We ran DFT (LDA) on tantala (Cm, #8) (strained +1.5% in shear between [001] and [010]) and found that its hole effective mass (harmonic mean over directions) is 2.234 m_0, its energy difference ΔE with respect to the unstrained lattice is 0.583 meV atom⁻¹ and its shear stress σs is 1.000 GPa. We ran DFT-PBEsol on ordered Sc0.6In0.4N (R-3m, #166) and found that its hole effective mass (harmonic mean over directions) is 0.401 m_0. When ordered InBr0.5I0.5 (Cm, #8) ((001) in-plane biaxial strain of -2%) is calculated with PET-OMAD-S (machine-learned potential), the volume per atom is 32 Å^3/atom. We ran MACE-MPA-0 (machine-learned potential) on GaAuSb (P4/nmm, #129) (remark: without LO-TO splitting) and found that its maximum zone-center phonon frequency (no LO-TO splitting) is 177 cm-1. We ran rSCAN on Ag2SnCl6 (P4/mnc, #128) and found that its calculated band-gap energy is 1.6 eV. We ran DFT-PBE on HfZrO4 (C2/m) (-0.5% biaxial strain in the (010) plane) and found that its volume per atom is 11 Å^3/atom. We ran DFT-r2SCAN on AgAl (R-3m, #166) and found that its density of states N(E) averaged over approximately EF ± 0.2 eV is 0.309 states/eV per atom, its mean Fermi velocity ⟨vF⟩ is 9.628 10⁵ m/s, its arithmetic mean of the Voigt and Reuss shear moduli is 28.24 GPa, its VRH Young's modulus is 77.57 GPa, its elastic constant C11 is 136.0 GPa and its elastic constant C12 is 96.41 GPa. We ran PET-OMat-S (machine-learned potential) on Fe4Co3Ni (Im-3m, #229) (+2% strain applied along the [111] axis) and found that its energy difference ΔE with respect to the unstrained lattice is 3.858 meV atom⁻¹ and its uniaxial stress (+ tensile, − compressive) is 5.241 GPa.